First-principles data

formula  symmetry  case  functional  calculated electronic band gap [eV]
Ti5Te4  I4/m  (101) surface, 13.8 Å film  HSE06  0.00